Calculated properties

Task: estimate the LDA result for KRbGa₂Te₄ (space group I422).
Answer: electron effective mass m* 0.24 mₑ